Relaxed structures from a DFT study of P on In's site near the interface of Al2O3 on In-terminated InP(001)

They can include metastable forms and reference structures, such as a clean host or a free molecule. Learned potentials proposed many of the starting structures, and made any amorphous part.

A periodic cell (Al58H2In55O98P49, charge +1, net moment 1 μB), relaxed in r2SCAN:
262
Lattice="11.8136 0 0 0 11.8136 0 0.3338 0.4991 31.6408" pbc="T T T"
In 0.513 0.14 0.057
In 8.99 3.046 0.136
O 7.896 10.853 0.099
In 2.757 3.303 0.204
In 11.507 6.29 0.155
In 6.066 0.039 0.415
In 8.926 9.231 0.892
In 2.943 9.085 0.996
P 4.523 4.748 1.543
P 7.419 1.773 1.7
P 10.296 4.639 1.696
P 1.555 1.712 1.821
P 1.363 7.402 1.841
P 7.322 7.486 1.764
P 10.652 10.778 1.853
P 4.562 10.635 2.041
In 5.906 3.277 3.136
In 8.977 0.305 3.197
In 11.836 3.194 3.187
In 3.075 6.068 3.213
In 8.858 6.093 3.246
In 0.054 9.107 3.305
In 2.986 0.33 3.386
In 5.989 8.988 3.369
P 4.559 1.778 4.747
P 1.566 4.614 4.697
P 7.395 4.638 4.741
P 10.375 7.577 4.718
P 7.523 10.565 4.691
P 10.385 1.764 4.756
P 4.438 7.572 4.788
P 1.563 10.552 4.793
In 6.025 0.23 6.174
In 11.86 0.238 6.205
In 3.033 3.186 6.232
In 8.903 3.204 6.228
In 0.09 6.12 6.167
In 5.963 6.121 6.24
In 8.947 9.084 6.212
In 3.017 9.091 6.272
P 1.547 1.7 7.689
P 7.471 1.693 7.711
P 4.512 4.644 7.735
P 10.413 4.673 7.682
P 1.536 7.586 7.705
P 7.461 7.611 7.696
P 10.419 10.544 7.709
P 4.541 10.574 7.679
In 3.037 0.222 9.15
In 8.953 0.22 9.183
In 6.019 3.184 9.203
In 11.879 3.186 9.161
In 3.02 6.123 9.182
In 8.953 6.148 9.176
In 5.985 9.089 9.174
In 11.874 9.051 9.197
P 4.518 1.695 10.626
P 4.528 7.578 10.647
P 1.549 10.556 10.622
P 10.46 1.674 10.66
P 1.545 4.648 10.655
P 7.523 4.667 10.697
P 10.431 7.554 10.725
P 7.476 10.546 10.65
In 6.003 0.239 12.098
In 2.979 3.107 12.109
In 9.012 3.151 12.146
In 3.005 9.054 12.063
In 8.941 9.08 12.143
In 0.168 0.256 12.185
In 6.003 6.129 12.168
In 11.938 6.082 12.219
P 4.491 10.53 13.482
P 7.438 1.787 13.563
P 4.462 4.631 13.566
P 1.515 7.674 13.642
P 10.39 10.586 13.599
P 1.456 1.853 13.65
P 7.51 7.588 13.655
P 10.522 4.533 13.851
In 3.01 0.295 14.828
In 8.975 0.385 15.006
In 2.945 6.084 15.004
In 6.012 9.182 14.997
In 5.922 3.197 15.087
In 11.733 9.051 15.141
In 8.937 6.087 15.226
P 11.126 3.942 15.947
P 1.419 10.76 16.334
P 4.638 1.443 16.422
P 4.567 7.564 16.426
P 7.331 10.849 16.446
P 1.377 4.615 16.538
P 10.527 1.863 16.559
P 7.399 4.579 16.659
P 10.473 7.481 16.767
In 2.951 9.127 17.442
In 8.804 9.159 17.549
In 3.006 2.864 17.621
In 6.288 6.453 17.965
In 0.407 0.396 18.188
In 8.819 3.004 18.196
O 1.465 7.962 18.346
In 6.027 0.358 18.472
In 0.428 6.185 18.484
O 7.249 8.15 18.569
O 1.486 2.037 18.791
O 7.777 1.395 19.137
O 4.372 3.323 19.117
H 9.62 4.082 19.285
O 2.619 10.175 19.29
O 8.572 10.261 19.364
O 3.315 5.989 19.644
O 4.26 0.691 19.728
Al 1.273 9.004 19.74
O 5.585 10.266 19.788
O 0.654 4.602 19.905
Al 7.09 9.309 19.917
Al 4.537 4.821 19.973
O 6.017 5.825 19.952
O 11.383 9.362 19.989
O 11.468 11.822 20.058
Al 1.069 2.925 20.246
Al 10.052 10.675 20.325
Al 3.924 10.856 20.312
O 11.679 6.951 20.613
Al 4.324 2.231 20.733
Al 7.915 1.414 20.956
O 11.351 2.478 20.994
O 6.199 2.17 21.091
Al 3.028 6.797 21.131
O 2.223 8.325 21.081
O 2.544 2.925 21.224
O 9.48 0.451 21.339
Al 0.381 5.499 21.398
O 7.1 8.234 21.368
Al 6.142 6.71 21.531
Al 10.912 8.345 21.494
O 4.697 4.007 21.558
O 9.514 9.55 21.599
O 8.475 3.059 21.683
Al 11.31 0.821 21.819
O 3.132 10.637 21.971
Al 10.198 3.264 22.13
Al 6.633 3.666 22.106
O 2.051 5.641 22.122
O 4.479 6.895 22.124
O 7.244 11.94 22.12
O 4.219 1.153 22.32
O 10.859 4.891 22.397
O 1.19 0.896 22.534
O 6.856 5.43 22.538
Al 3.004 4.066 22.585
O 9.81 7.387 22.621
Al 2.113 9.243 22.617
Al 8.413 8.566 22.672
O 0.294 9.053 22.667
Al 5.891 1.048 22.803
Al 8.892 11.508 23.011
Al 2.8 12.116 22.99
O 10.79 11.457 23.21
O 10.914 2.274 23.422
O 6.426 2.66 23.55
Al 10.176 6.026 23.652
O 1.546 3.715 23.753
O 2.833 8.091 23.779
O 4.093 4.728 23.858
O 8.483 9.975 23.856
Al 0.986 2.025 23.953
Al 3.76 6.547 23.971
O 7.553 7.694 24.009
Al 11.722 10.216 23.975
O 8.745 1.112 24.144
Al 7.151 6.007 24.24
O 1.742 10.329 24.224
O 8.861 5.182 24.433
O 2.733 1.22 24.531
O 6.075 0.42 24.57
O 11.661 6.353 24.586
Al 7.241 1.736 24.794
O 5.263 6.83 24.848
Al 1.117 5.091 24.867
Al 10.218 1.624 25.089
Al 2.355 8.967 25.247
Al 8.121 8.944 25.286
O 12.006 1.412 25.402
Al 4.973 4.529 25.378
O 6.713 4.743 25.406
O 2.559 5.937 25.377
O 10.944 9.554 25.405
O 6.313 9.555 25.574
O 9.394 7.575 25.742
Al 8.446 4.121 25.889
Al 11.317 7.757 25.869
O 10.145 3.308 25.963
Al 5.365 8.152 26.045
Al 6.029 11.23 26.044
Al 3.641 1.374 26.053
O 4.56 2.94 26.12
O 7.752 2.491 26.244
O 0.989 4.264 26.446
O 1.199 8.307 26.377
O 3.688 8.734 26.358
O 9.676 0.455 26.475
O 4.515 11.79 26.732
O 8.545 9.711 26.893
Al 10.22 10.511 26.88
Al 0.707 0.961 26.987
O 4.458 5.303 27.001
Al 2.577 5.067 27.139
Al 11.357 3.577 27.234
O 11.054 6.523 27.189
Al 9.288 6.633 27.23
O 6.527 7.441 27.235
O 12.022 11.159 27.23
O 2.347 1.423 27.3
O 8.606 5.036 27.43
O 6.889 12.072 27.394
Al 8.377 1.276 27.582
Al 2.562 8.069 27.744
Al 4.78 3.623 27.885
O 11.5 1.981 28.038
O 1.891 6.407 28.101
Al 5.522 6.309 28.256
Al 7.627 8.848 28.252
O 3.037 3.773 28.366
O 10.778 9.413 28.413
Al 12.05 6.12 28.549
O 4.123 7.526 28.535
Al 5.351 12.139 28.524
O 4.855 2.05 28.613
O 6.127 4.609 28.636
O 6.058 9.676 28.618
O 8.812 7.463 28.655
O 8.542 2.664 28.755
O 11.635 4.418 28.815
Al 0.38 10.351 28.764
Al 3.037 1.9 28.929
Al 7.857 4.243 28.901
O 1.97 9.507 28.851
O 9.189 12.108 29.02
O 3.655 11.928 29.33
Al 10.634 1.21 29.412
Al 5.145 8.541 29.562
Al 9.987 8.387 29.673
O 11.447 7.099 29.802
O 8.448 9.529 29.768
O 6.099 7.082 29.919
O 11.776 11.7 29.891
Al 2.994 10.485 29.967
Al 8.024 11.2 29.986
O 6.423 12.015 30.01
O 1.725 2.146 30.148
Al 0.55 3.487 30.165
O 8.112 4.827 30.607
O 10.899 2.47 30.723
O 4.149 9.359 30.711
H 4.294 3 30.864
O 1.267 4.733 31.189
O 10.366 8.436 31.427
O 2.1 10.828 31.436
In 6.791 6.21 31.634

A periodic cell (Al58H2In55O98P49, charge +1, net moment 1 μB), relaxed in r2SCAN:
262
Lattice="11.8136 0 0 0 11.8136 0 0.3338 0.4991 31.6408" pbc="T T T"
In 6.45 5.709 0
In 0.496 0.144 0.063
O 7.896 10.866 0.098
In 8.985 3.058 0.151
In 2.748 3.307 0.213
In 11.51 6.291 0.16
In 6.065 0.046 0.419
In 8.917 9.234 0.889
In 2.926 9.095 0.997
P 4.519 4.745 1.544
P 7.416 1.776 1.704
P 10.295 4.644 1.699
P 1.545 1.71 1.82
P 1.361 7.403 1.842
P 7.317 7.484 1.761
P 10.645 10.775 1.856
P 4.557 10.634 2.035
In 5.9 3.273 3.14
In 8.97 0.302 3.199
In 11.824 3.188 3.188
In 3.073 6.068 3.212
In 8.85 6.09 3.247
In 0.047 9.102 3.306
In 2.981 0.325 3.381
In 5.979 8.982 3.366
P 4.554 1.767 4.744
P 1.566 4.602 4.685
P 7.392 4.631 4.742
P 10.373 7.568 4.715
P 7.513 10.56 4.686
P 10.371 1.765 4.76
P 4.434 7.567 4.793
P 1.561 10.545 4.793
In 0.085 6.095 6.149
In 6.013 0.214 6.169
In 11.855 0.236 6.19
In 3.029 3.176 6.22
In 8.881 3.191 6.24
In 5.961 6.11 6.237
In 8.941 9.077 6.196
In 3.013 9.083 6.274
P 1.545 1.693 7.683
P 7.436 1.682 7.727
P 4.511 4.62 7.729
P 10.416 4.653 7.682
P 1.531 7.553 7.689
P 7.456 7.608 7.686
P 4.53 10.573 7.691
P 10.406 10.552 7.687
In 8.952 6.139 9.147
In 11.862 9.035 9.131
In 3.033 0.229 9.151
In 8.934 0.206 9.17
In 5.975 3.153 9.232
In 11.873 3.154 9.156
In 3.026 6.096 9.159
In 5.987 9.081 9.162
P 4.532 7.55 10.623
P 1.557 10.502 10.575
P 10.445 1.649 10.664
P 4.453 1.69 10.716
P 1.524 4.647 10.654
P 7.535 4.64 10.665
P 10.398 7.602 10.68
P 7.462 10.544 10.655
In 3.041 9.047 12.028
In 6.033 0.246 12.127
In 9.028 3.164 12.144
In 6.024 6.1 12.111
In 0.137 6.184 12.125
In 11.842 11.847 12.085
In 2.939 3.18 12.165
In 8.9 9.063 12.156
P 4.553 10.467 13.48
P 1.444 1.538 13.607
P 7.502 1.765 13.585
P 4.518 4.619 13.576
P 1.555 7.696 13.619
P 10.533 4.7 13.703
P 7.468 7.553 13.658
P 10.31 10.538 13.677
In 3.101 6.191 14.947
In 3.07 11.887 14.918
In 6.058 9.166 15.042
In 5.979 3.162 15.086
In 11.737 8.997 15.132
In 9.154 0.576 15.159
In 8.923 6.061 15.151
P 11.848 1.711 15.307
P 11.351 3.768 15.57
P 1.55 4.563 16.255
P 4.654 1.396 16.403
P 1.415 10.638 16.439
P 7.43 10.813 16.45
P 4.628 7.554 16.521
P 7.525 4.483 16.671
P 10.477 7.384 16.738
In 2.986 2.779 17.581
In 2.918 8.995 17.608
In 8.881 9.125 17.609
In 8.906 2.472 17.725
In 6.413 6.383 17.969
In 0.542 5.923 18.096
O 1.389 7.79 18.407
In 6.03 12.088 18.426
H 10.343 2.859 18.605
O 7.314 8.109 18.609
O 1.483 1.954 18.796
In 1.136 11.703 18.755
O 7.74 1.324 19.099
O 4.33 3.341 19.081
O 2.7 10.308 19.274
O 8.584 10.253 19.408
O 3.35 6.037 19.633
O 4.291 0.703 19.739
O 0.61 4.662 19.821
O 5.609 10.242 19.811
Al 4.54 4.833 19.939
Al 0.858 8.391 19.931
Al 7.114 9.298 19.927
O 6.042 5.811 19.958
O 11.173 9.29 19.973
Al 1.054 2.948 20.19
O 11.608 11.715 20.299
Al 10.038 10.728 20.378
Al 3.997 10.873 20.362
Al 4.336 2.261 20.709
O 11.757 7.1 20.815
Al 7.926 1.444 20.908
O 11.378 2.511 20.996
O 2.251 8.363 21.039
O 6.215 2.208 21.064
Al 3.073 6.828 21.13
O 2.523 2.965 21.185
O 9.505 0.509 21.317
Al 0.403 5.527 21.363
O 7.102 8.249 21.395
O 4.69 4.029 21.532
Al 6.153 6.714 21.527
O 8.495 3.108 21.618
Al 10.789 8.446 21.642
O 9.454 9.696 21.738
Al 11.334 0.862 21.887
O 3.177 10.667 22.001
Al 10.207 3.293 22.108
Al 6.66 3.693 22.078
O 2.068 5.654 22.072
O 4.503 6.932 22.133
O 7.256 11.97 22.092
O 4.229 1.203 22.313
O 10.846 4.946 22.338
O 6.869 5.45 22.542
O 1.218 0.93 22.577
Al 3.009 4.088 22.561
Al 2.114 9.29 22.587
O 9.727 7.44 22.664
Al 8.325 8.631 22.746
O 0.282 9.157 22.655
Al 5.909 1.086 22.78
Al 8.888 11.511 23.004
Al 2.83 12.153 23.015
O 10.776 11.523 23.282
O 10.925 2.311 23.409
O 6.451 2.692 23.524
Al 10.168 6.046 23.637
O 1.546 3.759 23.74
O 2.805 8.108 23.749
O 4.09 4.754 23.843
O 8.416 10.026 23.929
Al 1.018 2.067 23.977
Al 3.748 6.57 23.975
Al 11.743 10.29 24.015
O 8.741 1.149 24.117
O 7.506 7.724 24.062
Al 7.151 6.022 24.249
O 1.759 10.363 24.232
O 8.862 5.202 24.427
O 2.755 1.269 24.546
O 6.073 0.451 24.554
O 11.65 6.381 24.566
Al 7.245 1.764 24.781
Al 1.111 5.122 24.867
O 5.239 6.835 24.871
Al 10.22 1.631 25.067
Al 2.348 8.978 25.234
Al 8.093 8.969 25.343
O 12.013 1.44 25.402
Al 4.967 4.576 25.377
O 6.712 4.762 25.409
O 2.554 5.965 25.371
O 10.939 9.578 25.405
O 6.29 9.578 25.609
O 9.383 7.603 25.759
O 10.145 3.323 25.948
Al 8.449 4.135 25.889
Al 11.303 7.785 25.874
Al 6.021 11.264 26.034
Al 3.648 1.412 26.072
O 4.561 2.979 26.117
Al 5.354 8.164 26.066
O 7.748 2.508 26.237
O 3.674 8.749 26.347
O 0.986 4.285 26.439
O 1.189 8.325 26.365
O 9.671 0.47 26.456
O 4.511 11.818 26.73
O 8.54 9.732 26.93
Al 10.213 10.533 26.891
Al 0.704 0.984 26.993
O 4.451 5.332 27.008
Al 2.575 5.087 27.144
Al 11.351 3.595 27.228
O 11.053 6.537 27.183
Al 9.286 6.649 27.241
O 6.534 7.456 27.241
O 12.015 11.181 27.229
O 2.343 1.447 27.308
O 8.611 5.048 27.43
O 6.884 12.093 27.387
Al 8.376 1.288 27.57
Al 2.557 8.093 27.74
Al 4.779 3.647 27.883
O 11.487 2.001 28.033
O 1.888 6.432 28.096
Al 5.524 6.326 28.263
Al 7.632 8.857 28.284
O 3.035 3.795 28.367
O 10.783 9.424 28.414
Al 12.049 6.136 28.547
O 4.126 7.555 28.523
Al 5.354 12.163 28.527
O 4.851 2.071 28.603
O 6.132 4.623 28.629
O 8.553 2.673 28.744
O 8.816 7.471 28.672
O 6.07 9.687 28.651
O 11.636 4.433 28.809
O 1.97 9.531 28.841
Al 0.377 10.374 28.765
Al 3.035 1.922 28.939
Al 7.861 4.25 28.902
O 9.187 12.111 29.003
O 3.659 11.947 29.335
Al 10.618 1.233 29.408
Al 5.14 8.552 29.574
Al 9.999 8.398 29.683
O 11.451 7.111 29.802
O 8.463 9.541 29.788
O 6.086 7.085 29.927
O 11.764 11.722 29.887
Al 2.992 10.504 29.966
Al 8.024 11.213 29.986
O 6.429 12.041 30.007
O 1.714 2.161 30.144
Al 0.541 3.501 30.166
O 8.107 4.829 30.608
O 10.888 2.489 30.72
O 4.135 9.369 30.712
H 4.273 3.005 30.854
O 1.262 4.747 31.187
O 10.377 8.444 31.436
O 2.088 10.838 31.428

A periodic cell (Al58H2In55O98P49), relaxed in r2SCAN:
262
Lattice="11.8136 0 0 0 11.8136 0 0.3338 0.4991 31.6408" pbc="T T T"
In 6.44 5.725 0.001
In 0.496 0.156 0.066
In 8.977 3.068 0.147
O 7.871 10.867 0.103
In 2.743 3.32 0.228
In 11.496 6.304 0.163
In 6.046 0.062 0.416
In 8.903 9.243 0.891
In 2.917 9.107 0.993
P 4.493 4.781 1.546
P 7.387 1.802 1.694
P 10.266 4.67 1.699
P 1.514 1.738 1.828
P 1.332 7.434 1.842
P 7.285 7.512 1.762
P 10.618 10.803 1.849
P 4.526 10.666 2.033
In 5.869 3.301 3.138
In 8.936 0.329 3.196
In 11.794 3.225 3.197
In 3.034 6.097 3.219
In 8.817 6.119 3.251
In 11.829 9.137 3.308
In 2.948 0.352 3.39
In 5.947 9.017 3.37
P 4.51 1.811 4.743
P 10.32 1.81 4.75
P 1.517 4.653 4.7
P 7.343 4.672 4.739
P 10.326 7.615 4.713
P 7.466 10.607 4.689
P 4.383 7.613 4.786
P 1.514 10.587 4.795
In 5.963 0.263 6.183
In 11.805 0.293 6.185
In 2.986 3.222 6.23
In 8.83 3.233 6.241
In 5.901 6.151 6.235
In 11.843 6.156 6.171
In 8.89 9.121 6.205
In 2.957 9.12 6.281
P 1.485 1.75 7.678
P 7.371 1.748 7.732
P 4.451 4.679 7.738
P 10.345 4.709 7.678
P 1.465 7.625 7.712
P 7.381 7.661 7.674
P 4.457 10.627 7.686
P 10.343 10.628 7.674
In 8.854 6.18 9.148
In 11.803 9.149 9.149
In 2.959 0.281 9.16
In 8.872 0.273 9.176
In 11.826 3.232 9.155
In 2.947 6.14 9.183
In 5.906 9.13 9.161
In 5.915 3.22 9.26
P 10.376 1.747 10.647
P 4.439 7.618 10.624
P 10.297 7.691 10.606
P 1.466 10.624 10.63
P 7.371 10.617 10.625
P 4.367 1.754 10.707
P 1.447 4.703 10.681
P 7.443 4.716 10.712
In 2.942 9.103 12.049
In 11.748 0.2 12.148
In 5.949 0.312 12.117
In 11.817 6.296 12.078
In 8.783 9.101 12.109
In 2.854 3.204 12.21
In 8.999 3.256 12.175
In 5.882 6.164 12.166
P 4.472 10.531 13.463
P 7.419 1.846 13.555
P 4.38 4.655 13.63
P 7.372 7.617 13.64
P 1.434 7.758 13.592
P 10.221 10.58 13.571
P 1.384 1.642 13.746
P 10.494 4.838 13.706
In 8.888 0.392 15.04
In 2.635 5.958 14.96
In 5.864 9.126 15.046
In 3.056 11.945 14.973
In 5.935 3.246 15.104
In 11.593 9.066 15.093
In 8.929 6.25 15.178
P 11.963 4.6 15.374
P 0.565 2.509 15.661
P 4.618 1.512 16.429
P 4.451 7.41 16.435
P 1.407 10.595 16.377
P 7.194 10.847 16.437
P 10.646 1.408 16.612
P 7.527 4.572 16.608
P 10.449 7.552 16.755
In 8.768 9.205 17.478
In 2.908 2.874 17.587
In 2.873 8.954 17.567
In 6.356 6.414 17.901
In 9.054 2.917 18.038
In 1.842 5.467 18.213
O 1.454 7.535 18.346
In 6.064 0.401 18.436
O 7.242 8.135 18.537
In 1.077 11.661 18.658
O 1.576 1.857 18.891
O 7.838 1.423 19.087
O 4.38 3.278 19.138
H 9.75 3.943 19.236
O 2.728 10.307 19.184
O 8.584 10.233 19.372
O 4.355 0.673 19.748
O 3.416 5.947 19.674
Al 0.795 8.16 19.818
O 5.621 10.211 19.83
O 0.813 4.539 19.902
O 6.085 5.806 19.935
O 11.194 9.172 19.936
Al 7.113 9.278 19.892
Al 4.663 4.752 19.979
Al 1.141 2.83 20.281
Al 10.059 10.638 20.325
Al 4.008 10.833 20.303
O 11.632 11.604 20.285
Al 4.371 2.201 20.737
Al 7.971 1.412 20.908
O 11.763 6.999 20.87
O 11.41 2.423 21.006
O 2.222 8.285 20.951
O 6.251 2.157 21.089
Al 3.105 6.801 21.162
O 9.536 0.457 21.301
O 2.61 2.876 21.276
Al 0.454 5.437 21.367
O 7.15 8.217 21.365
Al 6.21 6.691 21.507
O 4.763 3.998 21.579
Al 10.824 8.381 21.626
O 8.521 3.052 21.676
O 9.497 9.643 21.71
Al 11.364 0.76 21.838
O 3.157 10.616 21.938
Al 10.244 3.226 22.111
Al 6.703 3.647 22.104
O 2.129 5.618 22.104
O 4.554 6.91 22.115
O 7.302 11.936 22.101
O 4.272 1.106 22.335
O 10.889 4.874 22.345
O 6.914 5.422 22.535
Al 2.104 9.242 22.497
O 1.23 0.881 22.57
Al 3.062 4.045 22.597
O 9.746 7.396 22.666
Al 8.358 8.6 22.721
O 0.294 9.109 22.658
Al 5.949 1.035 22.788
Al 8.924 11.486 22.99
Al 2.839 12.082 23.012
O 10.803 11.49 23.27
O 10.956 2.303 23.446
O 6.47 2.655 23.548
Al 10.204 5.993 23.608
O 2.813 8.079 23.692
O 1.576 3.726 23.755
O 4.122 4.737 23.866
O 8.452 9.995 23.908
Al 1.023 2.031 23.962
Al 3.761 6.547 23.969
O 7.517 7.708 24.046
Al 11.769 10.26 23.999
O 8.78 1.113 24.128
Al 7.2 6 24.233
O 1.788 10.353 24.195
O 8.895 5.182 24.431
O 2.771 1.237 24.537
O 6.117 0.415 24.569
O 11.664 6.351 24.564
Al 7.284 1.73 24.786
Al 1.129 5.096 24.861
O 5.241 6.825 24.873
Al 10.248 1.623 25.076
Al 2.366 8.956 25.179
Al 8.109 8.956 25.323
O 12.037 1.42 25.412
Al 4.999 4.576 25.39
O 6.742 4.765 25.414
O 2.563 5.957 25.366
O 10.959 9.57 25.401
O 6.309 9.567 25.606
O 9.391 7.6 25.758
Al 8.472 4.125 25.894
Al 11.314 7.768 25.851
O 10.164 3.314 25.968
Al 3.66 1.407 26.061
O 4.574 2.978 26.129
Al 5.366 8.156 26.051
Al 6.043 11.249 26.051
O 7.769 2.498 26.238
O 1.208 8.315 26.325
O 3.684 8.749 26.31
O 1.003 4.282 26.446
O 9.69 0.468 26.478
O 4.533 11.823 26.739
O 8.551 9.732 26.915
Al 10.229 10.525 26.879
Al 0.723 0.977 27.001
O 4.461 5.332 27.012
Al 2.584 5.09 27.141
Al 11.372 3.591 27.235
O 11.064 6.545 27.184
Al 9.296 6.652 27.239
O 6.54 7.457 27.242
O 12.031 11.175 27.232
O 2.361 1.45 27.308
O 8.625 5.05 27.433
O 6.9 12.09 27.403
Al 8.389 1.291 27.581
Al 2.561 8.102 27.706
Al 4.784 3.649 27.89
O 11.509 1.999 28.044
O 1.895 6.441 28.088
Al 5.527 6.332 28.259
Al 7.635 8.864 28.268
O 3.042 3.803 28.374
O 10.785 9.429 28.417
Al 12.058 6.146 28.548
O 4.13 7.571 28.5
Al 5.355 12.171 28.525
O 4.858 2.079 28.622
O 6.137 4.63 28.631
O 6.072 9.693 28.64
O 8.818 7.477 28.668
O 8.552 2.684 28.752
O 11.646 4.441 28.811
O 1.975 9.532 28.83
Al 0.381 10.374 28.769
Al 3.04 1.929 28.941
Al 7.865 4.262 28.902
O 9.187 12.128 29.028
O 3.659 11.951 29.333
Al 10.629 1.236 29.414
Al 5.137 8.562 29.563
Al 9.995 8.406 29.681
O 11.453 7.12 29.803
O 8.459 9.55 29.778
O 6.073 7.091 29.925
O 11.769 11.724 29.891
Al 2.991 10.507 29.959
Al 8.015 11.219 29.988
O 6.419 12.042 30.009
O 1.719 2.168 30.149
Al 0.545 3.509 30.17
O 8.104 4.848 30.608
O 10.89 2.498 30.723
O 4.133 9.373 30.708
H 4.272 2.996 30.889
O 1.259 4.758 31.191
O 10.361 8.45 31.435
O 2.081 10.845 31.418
